Formula, Symmetry, System, measured, Theory, Remark, Result
CsBiO2, "C2/c, #15", -, -, r2SCAN meta-GGA, -, ρ_calc 6.32 g cm⁻³; cohesive energy per atom 3.60 eV per atom
Be(SCN)2, "C2, #5", -, -, DFT-LDA, without LO-TO splitting, highest optical phonon frequency at Γ 2166 cm^-1
tetragonal LaC2, I4/mmm, -, -, r2SCAN meta-GGA, -, "α_V K_T (r2SCAN, 300 K) 2.65 MPa/K"
dolomite-type BaTi(BO3)2, -, -, -, "PBEsol, harmonic", -, "PBEsol frequency of the lowest zone-center optical mode (imaginary given as negative) 83 cm^-1; PBEsol wavenumber of the highest mode at q = 0 with no LO-TO correction 1220 cm^-1; lowest phonon frequency at cell-doubling q-points (PBEsol, negative if imaginary) 32 cm^-1; largest imaginary phonon frequency from PBEsol (shown as negative, 0 if none) 0 cm^-1; PBEsol highest phonon frequency ω_max 1385 cm^-1; average phonon frequency (PBEsol) 495 cm^-1"
Ba2BiBr, "R-3m, #166", -, -, r²SCAN+rVV10, -, electron effective mass m* 0.41 mₑ
Li2MnAgB4, "P-6m2, #187", -, -, r²SCAN+rVV10, -, volume 10.2 Å³/atom
Y6PtBr10, "P-1, #2", -, -, "r²SCAN+rVV10 with independent particles and HSE06's gap, at long wavelengths", -, static birefringence Δn (IPA) 0.140; n(0) (IPA) 2.54
Cd2As3I, "C2/c, #15", -, -, "r²SCAN+rVV10, averaged at 300 K", -, average hole effective mass 0.66 mₑ
LiPt2Ga, "Fm-3m, #225", -, -, "r²SCAN, from the optical spectrum", -, Drude plasma frequency 6.73 eV
NaSbO3, Fd-3m, -, -, r2SCAN meta-GGA, -, Debye sound velocity 4.63 km/s; max. P-wave velocity V_P over all directions 7.26 km/s; lowest elastic wave velocity along any direction 3.88 km/s; polycrystalline acoustic impedance 33.6 MRayl; minimum lattice thermal conductivity at 300 K (Cahill model) 1.23 W m⁻¹ K⁻¹
SrCaSi, "Pnma, #62", -, -, HSE06 hybrid DFT, -, E_form -0.43 eV per atom
TiNi2ZnAl4, "I4/mmm, #139", -, -, r2SCAN meta-GGA, -, "electrical resistivity due to phonon scattering at 300 K in the direction of highest conductivity, calculated with r²SCAN 16.41 μΩ cm"
MgP2O6, C2/c, -, MgP2O6 (amorphous): density 2.43 g/cm³ (melt-quenched glass), r²SCAN+rVV10, -, ρ_calc 2.91 g cm⁻³; E_hull (compound itself excluded from the hull) 6 meV/atom; cohesive energy per atom 5.52 eV per atom
CsICl2, "R-3m, #166", -, -, evGW0 from r²SCAN, -, E_g^dir (evGW₀) 5.39 eV
AgTbTe2, P21212, temperature: 300, -, "Boltzmann equation in PET-OMat, on a structure that the potential relaxed and DFT didn't", -, "directionally averaged lattice contribution to the thermal conductivity at 300 K (MLFF + BTE) 0.60 W m⁻¹ K⁻¹; phonon thermal conductivity in the direction of highest conductivity at 300 K from Boltzmann transport calculations with an ML potential 0.63 W m⁻¹ K⁻¹; lowest directional lattice thermal conductivity at 300 K from the Boltzmann transport equation with a machine-learning interatomic potential 0.55 W m⁻¹ K⁻¹; κ_L anisotropy (max/min) at 300 K from the phonon BTE with an ML potential 1.14; orientation-averaged phonon thermal conductivity at 300 K excluding phonon-isotope scattering (BTE with MLIP force constants) 0.60 W m⁻¹ K⁻¹; phonon ⟨Γ/ω⟩ at 300 K (MLIP, BTE) 6.7 %"
Pb2TiSnO6, "I4mm, #107", -, -, r2SCAN meta-GGA, -, hole effective mass in the heaviest direction 1.54 mₑ; separation ΔE between the top valence band and the next lower band at the hole band edge 0.28 eV; minimum CB to CB+1 separation ΔE_min around the CBM 0.12 eV; minimum splitting between the top two valence bands near the VBM 0.19 eV
Sn2Sb2Te5, "R-3m, #166", -, -, r²SCAN+rVV10, -, E_form -0.19 eV per atom
Sc3AlO, "Pm-3m, #221", -, -, r²SCAN+rVV10, -, volume 16.6 Å³/atom
ZrSCl, "Pmmn, #59", -, -, r²SCAN+rVV10, -, "width of the transparency window above the lowest plasmon 0.43 eV; spectral width of the hyperbolic region 1.97 eV; C* (CIE L*C*h) 26; CIELAB L* 66; a* (+ red, − green) 2; color coordinate b* 26"
InZrTe2, "R-3m, #166", -, -, r2SCAN meta-GGA, -, total magnetic moment per atom 0.00 μB/atom
CsCdBr3, P63/mmc, -, -, r²SCAN+rVV10, -, lowest optical phonon frequency 34 cm^-1; highest zone-centre vibrational frequency including the LO shift 187 cm^-1; total hyperbolic bandwidth 91 cm^-1; wavenumber of the lowest infrared-active vibration 34 cm^-1
Ca2SbO3(OH)3, "Pmn2_1, #31", -, -, r2SCAN meta-GGA, -, "largest squared coupling factor of the longitudinal thickness mode 10.6 %; maximum longitudinal piezoelectric strain coefficient 7.7 pC/N; maximum longitudinal piezoelectric constant e_33 1.31 C m⁻²; largest thin-film transverse piezoelectric coefficient e31,f 0.31 C m⁻²; maximum longitudinal piezoelectric voltage coefficient 77.3 mV m/N; largest ratio of the squared effective piezoelectric coefficient e31,f to the absolute permittivity 1.1 GPa"
Li2Se2, "P6_3/mmc, #194", -, -, r2SCAN meta-GGA, -, ρ_calc 3.66 g cm⁻³; cohesive energy per atom 3.06 eV per atom
Rh2CuTl2Sn, "Cmmm, #65", -, -, r2SCAN meta-GGA, -, E_form -0.10 eV per atom
scheelite-type SrWO4, -, -, "refractive index 1.8696 (scheelite, at 546.1 nm, in the basal plane)", "HSE06, on the structure from r²SCAN, of the electrons alone, at long wavelengths", -, n (HSE06) 1.798; Δn (HSE06) 0.008
MgPdZnGe, "F-43m, #216", -, -, r2SCAN meta-GGA, -, total magnetic moment per atom 0.00 μB/atom
ZnBeSi2O6, "R-3, #148", -, -, "r²SCAN, of the electrons alone, at long wavelengths", -, optical birefringence 0.012; index of refraction 1.583
Na3PbSb3Te7, "R3, #146", -, -, "r²SCAN+rVV10, averaged at 300 K", -, average hole effective mass 0.52 mₑ
TlPbPS4, Pnma, -, -, r²SCAN+rVV10, without LO-TO splitting, highest optical phonon frequency at Γ 567 cm^-1
Bi2BrF7, "Cm, #8", -, -, r²SCAN+rVV10, -, ρ_calc 6.86 g cm⁻³; E_hull (compound itself excluded from the hull) 104 meV/atom; cohesive energy per atom 3.44 eV per atom
ZrSeS, "P3m1, #156", -, "ZrSeS (P-3m1): band gap 1.46 eV (single crystal, n-type, approximate)", HSE06 hybrid DFT, -, theoretical band gap E_g 1.35 eV
LiInTe2, I222, -, "LiInTe2 (tetragonal, I-42d): density 4.87 g/cm³", r²SCAN+rVV10, -, ρ_calc 4.98 g cm⁻³; E_hull (compound itself excluded from the hull) 140 meV/atom; cohesive energy per atom 2.93 eV per atom